Computed values

Compound, Space group, System, Method, Result
KAgH2, C2/m, -, PET-OMAD-S (machine-learned potential), lowest Γ-point phonon frequency excluding acoustic modes (imaginary reported as negative) 31.32 1/cm
stannite Cu2CdGeSe4, I-42m, -, PET-OMAD-S (machine-learned potential), bulk modulus K 63 GPa
BaPb3SbSe2Br, Immm, -, r²SCAN, ΔEf -0.9 eV atom⁻¹
Cu3Au-type Pd3Sn, -, +1.5% (111) biaxial strain, LDA, lowest Γ-point phonon frequency excluding acoustic modes (imaginary reported as negative) 106.3 1/cm
ZnYGaSe2STe, P1, constrained to the ZnInGaSe2STe lattice, PET-MAD-S 1.6 (machine-learned potential), lowest Γ-point phonon frequency excluding acoustic modes (imaginary reported as negative) 51.96 1/cm
ZnTiF6, Fm-3m, -1.5% (001) biaxial strain, PBEsol, E(ε) − E(0) 4.775 meV per atom; average in-plane stress (σxx + σyy)/2 (tensile > 0) -3.661 GPa
Sr2LaFe2RuO9, P-3m1, -, SOGGA, N(E) within ~0.4 eV of EF 0.350 states/eV per atom; spin polarization near the Fermi level -26.12 %; maximum local spin moment 2.848 Bohr magnetons
ZrSnO4, I-4m2, +2.4% (001) biaxial strain, r²SCAN, E(ε) − E(0) 12.20 meV per atom; average in-plane stress (σxx + σyy)/2 (tensile > 0) 5.861 GPa
HfSnSe3Te, P3m1, -, rVV10, average volume per atom 28 Å³/atom
CaAg2, Imma, +1.5% biaxial strain in the (010) plane, BEEF-vdW, N(E) within ~0.2 eV of EF 0.380 states/eV per atom; E(ε) − E(0) 3.088 meV per atom; average in-plane stress (σxx + σyy)/2 (tensile > 0) 1.357 GPa
ZrMo3C4, I4/mmm, -, r²SCAN+D3(BJ)-ATM, N(E) within ~0.2 eV of EF 0.536 states/eV per atom
LuTl2InCl6, R3, -, HSE06, elastic stiffness constant C13 11.73 GPa; elastic stiffness constant C33 13.46 GPa; elastic stiffness constant C44 5.58 GPa; Poisson's ratio (Hill) 0.376; polycrystalline P-wave velocity 2.131 km s⁻¹; polycrystalline transverse sound velocity 0.950 km s⁻¹